Computed values

At the r2SCAN on r2SCAN+rVV10 geometries level, a surface O atom (bonded to H and Si, and to Hf of the adsorbate; level with the adsorbate-free surface's top heavy atom) beside the adsorbed product of the step O-Hf(OMe)3* → O-HfH(OMe)2* + H2C=O (earlier: Hf(OMe)4 monomer binds at O-H and loses OMe as MeOH) on (101) surface of α-cristobalite SiO2 with a single-silanol density of 4.9 nm⁻² (surface coverage 0.61 nm⁻²) (remark: the product may have lower forms) shows a Bader charge on O in the ground state of -1.45 e and a final-state Bader charge of O, including the core-hole charge of -0.91 e.
At the r2SCAN on r2SCAN+rVV10 geometries level, a surface O atom (bonded to Hf, and to Si of the adsorbate; accepting an H bond from O; level with the adsorbate-free surface's top heavy atom) beside the adsorbed product of the step O-H* + SiMe2(NMe2)2 → O-SiMe2(NMe2)* + HNMe2 on hydroxylated m-HfO2(-111) slab with 2.3 singly coordinated and 2.3 bridge-bonded OH groups per nm² of surface (surface coverage 0.76 nm⁻²) (remark: the product may have lower forms) shows a Bader charge on O in the ground state of -1.49 e and a final-state Bader charge of O, including the core-hole charge of -0.86 e.
At the r2SCAN level, the vacancy-germanium pair (V(O)–Ge(Al)) in alpha-Al2O3 in R-3c, rhombohedral (defect charge of +1) shows an average Bader charge of 2 O atoms 2.3 Å from the defect center (lower-valued of 2 types at that distance) of -1.60 e, an average Bader charge of 2 O atoms 2.3 Å from the defect center (higher-valued of 2 types at that distance) of -1.54 e, a Bader charge of one Al atom 2.3 Å from the defect center of 2.50 e, a Bader charge of one Al atom 2.4 Å from the defect center of 2.48 e, a Bader charge of one Al atom 2.6 Å from the defect center of 2.50 e and a Bader charge of one O atom 2.6 Å from the defect center of -1.69 e.